| crystal | space group | system | theory | γ_surf [J/m²] |
|---|---|---|---|---|
| MoNTa | Cm | (010) facet, 7.3 Å thick film | r2SCAN+D3(BJ) | 3.32 |